{"formula": "Ge₂N₂O(010)", "sg": "Cmc2₁", "case": "5.8 Å thick film", "xc": "HSE06@PBE", "CBM depth below vacuum [eV]": 4.59}